formula; symmetry; functional; bulk modulus B [GPa]
cubic MgScYAl; F-43m; PBEsol; 62
tetragonal SrLi2O2; I4_1/amd; rigid-ion Morse (force field); 61
trigonal In5AlP4As2; P3m1; PBEsol; 66
triclinic MgZn4S4Te; P1; SevenNet-l3i5 (machine-learned potential); 60
cubic MgScNiCu; F-43m; MACE-MPA-0 (machine-learned potential); 77
rhombohedral Ga7P5Sb2; R3m; PBEsol; 71
Hf4ZnN2S; P-6m2; PBEsol; 175
monoclinic PbCdSn2Se4; C2/m; PBEsol; 57
orthorhombic Ta4CuNiAl4; Amm2; PBEsol; 172
orthorhombic Y2Au2Ga; Cmmm; HSE06; 79
triclinic Pd3Au3Cu3InSn2; P-1; PBEsol; 151
triclinic MgZnGeSeS3; P1; PBEsol; 40